pristine hexagonal La2O3(0001), Si atom (in C3H9Si; bonded to 3 C, and to O of the surface) of reacted SiMe3Cl (split into C3H9Si (on O) and Cl (on La)), coverage 0.83 per nm² / r2SCAN+rVV10 (remark: other products may be lower) / Si-C bond distance 1.87 angstrom / Si–O(surf) bond length 1.65 angstrom / vertical distance above the highest heavy atom of the adsorbate-free surface 2.0 angstrom